Q: What does r²SCAN+D3(BJ) give for W3PtS5Se3 in P3m1?
A: The E_f is -0.58 eV/atom.

Task: estimate the PET-OMAD-S (machine-learned potential) result for Ge2Sb2Te5 in P1 (P1 order with 56% unlike pairs).
Answer: V/N 29.8 Å3/atom